Compound	Symmetry	System	Method	Result
triclinic CrRuF₈	P1̄, No. 2	-	r2SCAN+U+rVV10	net magnetic moment 0.00 μB/atom
orthorhombic ScNbO₃	Pbca, No. 61	-	r2SCAN	net magnetic moment 0.00 μB/atom
Mg2TiO4	P-3	-	r2SCAN	volume 11.6 Å³/atom
SmAgUO5	P21/c	-	r2SCAN	volume 15.1 Å³/atom
Li2GaMoO4	P2/c	-	the RPA on the spins' coupling (on r2SCAN+U's orbitals)	lead of parallel spins by the RPA -902 meV per magnetic atom
tetragonal In₂SnTe	I4̄2d, No. 122	-	r2SCAN	bulk modulus 36 GPa
Fe3Ni3Sb4	P-4m2	-	r2SCAN+rVV10	density 8.04 g/cm³; energy above competing phases 196 meV/atom; cohesive energy 4.04 eV/atom; states at Fermi level 0.69 per eV per atom
tetragonal ZnMn₃Te₄	I4̄2m, No. 121	-	r2SCAN+rVV10	shear modulus 14 GPa; Young's modulus 38 GPa
tetragonal NbCuSi	P4/nmm, No. 129	spin-paired calculation	r2SCAN+rVV10	formation energy -0.54 eV/atom
Y2Fe3RhGe4	P-4m2	-	PBEsol	density 7.71 g/cm³; energy above competing phases 9 meV/atom; states at Fermi level 0.71 per eV per atom
trigonal CuInAlTe₄	P3̄m1, No. 164	-	r2SCAN+rVV10	net magnetic moment 0.00 μB/atom
LuBiSnO6	P2/c	-	r2SCAN+rVV10	theoretical least direct gap 1.35 eV
monoclinic SnNb₂O₅	Pc, No. 7	-	r2SCAN+rVV10	density 5.77 g/cm³; energy above competing phases 54 meV/atom; cohesive energy 6.42 eV/atom; states at Fermi level 0.09 per eV per atom
trigonal Fe₂Rh₃Si	P3̄m1, No. 164	-	r2SCAN	bulk modulus 232 GPa
rhombohedral Zr₃Cd₂B₄(0001) surface	R3̄m, No. 166	-	r2SCAN	work function 4.38 eV
monoclinic CoPtGa₂Te₆	P2/m, No. 10	-	r2SCAN+rVV10	formation energy -0.34 eV/atom
MgTe	F-43m	(211) surface	r2SCAN+rVV10	surface energy 0.63 J/m2
triclinic Ba₂ScCrN₄	P1̄, No. 2	-	r2SCAN	energy above competing phases 116 meV/atom; cohesive energy 5.06 eV/atom
triclinic Nb₂SeS₂	P1̄, No. 2	-	r2SCAN+rVV10	volume 19.4 Å³/atom
L12 ZrRh3	Pm-3m	-	r2SCAN	net magnetic moment 0.00 μB/atom
orthorhombic Al₂VO₄	Imma, No. 74	-	r2SCAN	shear modulus 110 GPa; Young's modulus 283 GPa
orthorhombic FrNdZnPo₃	Cmcm, No. 63	-	r2SCAN+rVV10	volume 39.9 Å³/atom
monoclinic ZrW₂N₄	C2/m, No. 12	-	r2SCAN+rVV10	theoretical band gap 0.54 eV
cubic Cu₂Th₂O₇	Fd3̄m, No. 227	-	r2SCAN+U, by a search for non-collinear orders	net moment with spins free to turn 0.00 μB per formula unit